Simulation summary

formula; space group; case; theory; remark; result
IrRhCo2; #8; uniaxial strain ∥ [010]: +1%; GGA-PBEsol; -; "electronic density of states near the Fermi level (within about 0.2 eV) 1.439 states/eV per atom; average v_F 3.054 10⁵ m/s; spin polarisation in the vicinity of the Fermi level -5.54 %; largest on-site spin moment 1.222 μB; strain energy per atom 1.451 meV per atom; stress along the uniaxial loading direction (positive for tension) 3.913 GPa"
hcp iron; -; uniaxial strain ∥ [11-20]: +1.5%; PW91; doubtful; "electronic density of states near the Fermi level (within about 0.2 eV) 1.293 states/eV per atom; average v_F 3.525 10⁵ m/s; strain energy per atom 3.169 meV per atom; stress along the uniaxial loading direction (positive for tension) 6.488 GPa"
PtCuTe2; #123; -; GGA-PBE; -; "electronic density of states near the Fermi level (within about 0.2 eV) 0.569 states/eV per atom; average v_F 8.554 10⁵ m/s"
CuFeCoAu; Pmm2; +1.6% biaxial strain in the (001) plane, other dimensions held; GGA-PBE; -; "electronic density of states near the Fermi level (within about 0.2 eV) 0.601 states/eV per atom; average v_F 4.203 10⁵ m/s; spin polarisation in the vicinity of the Fermi level -43.74 %; largest on-site spin moment 2.898 μB; average in-plane stress (tensile positive) 4.776 GPa"